Calculated properties

Q: What does DFT (r2SCAN) give for Nb5Pt2 in I4/mmm, no. 139?
A: The elastic stiffness constant C33 is 289.9 GPa, the elastic stiffness constant C44 is 38.78 GPa, the ν_VRH is 0.385, the longitudinal wave velocity of the polycrystalline aggregate is 4.771 km/s, the transverse elastic wave velocity in the polycrystal is 2.066 km/s and the elastic Debye temperature θD is 268.3 K.

Q: What does DFT (r2SCAN) give for Mg2Nb2O7 in C2/m, no. 12?
A: The ⟨dNN⟩ (Nb site, 5-fold coordination) is 1.943 Å.

Q: What does vdW-DF2 give for Sr2LuRuO6 in P4/mmm, no. 123 (remark: not the ground state)?
A: The total magnetic moment per atom is 0.3 μ_B/atom.

Task: estimate the DFT (r2SCAN) result for Co5Al4Pb in P4/mmm, no. 123 (remark: doubtful).
Answer: V/N 13 Å³/atom

Task: estimate the DFT (r2SCAN) result for CsLi3Ta4S12 in Im-3 (remark: doubtful).
Answer: CBM effective mass 0.15 m0

Task: estimate the DFT (r2SCAN) result for ordered Sr0.5Ca0.5FeO2 in I4/mmm, no. 139.
Answer: crystal density 4.874 g/cm³, mean nearest-neighbor separation 2.117 Å, a-axis length 5.549 Å, c-axis length 6.713 Å and ⟨dNN⟩ (Fe site, 4-fold coordination) 1.962 Å

Q: What does DFT (PBEsol) give for CrNi2Rh in P4/mmm, no. 123?
A: The total magnetic moment per atom is 0.4 μ_B/atom.

Task: estimate the SevenNet-l3i5+D3(BJ) (machine-learned potential) result for LaFI2 in P63/mmc (remark: without LO-TO splitting).
Answer: highest Γ-point phonon frequency 239 cm^-1

Q: What does PET-OMat-S (machine-learned potential) give for CuSn2Sb3 in Cc?
A: The V/N is 33 Å³/atom.

Task: estimate the DFT-LDA result for rocksaline MgMoN2 (biaxially strained by +3% in the (0001) plane).
Answer: calculated minimum direct band gap 1.443 eV

Task: estimate the SevenNet-l3i5 (machine-learned potential) result for Ti2Cu3 in P4/nmm, no. 129 (shear strain of +3.38% between the [100] and [001] directions).
Answer: energy difference ΔE with respect to the unstrained lattice 2.776 meV/atom and shear stress 1.901 GPa

Task: estimate the DD-r²SCANH result for BaP2O4H4 in Ccce, no. 68 (+1% [001] uniaxial strain).
Answer: calculated band gap 8.3 eV

Q: What does hybrid DFT (HSE06) give for Zr6RuGa2 in P-62m, no. 189?
A: The V/N is 20 Å³/atom.

Q: What does hybrid DFT (HSE06) give for TiCo6Si5 in Cmmm, no. 65 (at a pressure of 1.5 GPa)?
A: The calculated band gap is 0.0 eV.

Task: estimate the LAK result for Co2PdGeSi2 in P4/mmm, no. 123.
Answer: DOS within ~0.2 eV of EF 0.309 states/eV per atom, spin polarization near the Fermi level -4.04 % and largest atomic spin magnetic moment 0.881 μ_B

Task: estimate the optB88-vdW+U result for ordered Hg0.8Zn0.2Se0.2Te0.8 in Cm, no. 8 (cell parameters taken from Cd4ZnSeTe4).
Answer: calculated band gap 0.0 eV